Simulation summary

SevenNet-l3i5 (machine-learned potential) run on Co2Ag2AlSb (cobalt silver aluminum antimonide) (space group P3m1) finished: E_form = -0.03 eV per atom
DFT-r2SCAN run on WTa3O8 (tungsten tantalum oxide) (space group Cmmm) (remark: doubtful: it includes the strain energy of another functional's geometry) finished: E_form = -2.61 eV per atom
PBE+D4 run on Ga4TeSe3 (space group P3m1) (remark: doubtful: it includes the strain energy of another functional's geometry) finished: E_form = -0.46 eV per atom
DFT-r2SCAN run on TlBiMo2O6 (thallium bismuth molybdenum oxide) (space group Pmm2) finished: E_form = -1.61 eV per atom
DFT (LDA) run on PbHgS2 (lead mercury sulfide) (space group R-3m) finished: E_form = -0.39 eV per atom
AM05 run on Hf2CoCu (space group P4/mmm) (remark: doubtful: it includes the strain energy of another functional's geometry) finished: E_form = -0.24 eV per atom
DFT (LDA) run on Ti3NbO8 (titanium niobium oxide) (space group P2/m) (remark: doubtful: it includes the strain energy of another functional's geometry) finished: E_form = -3.27 eV per atom
SevenNet-0 (machine-learned potential) run on Ge2InNbO6 (space group Amm2) finished: E_form = -1.72 eV per atom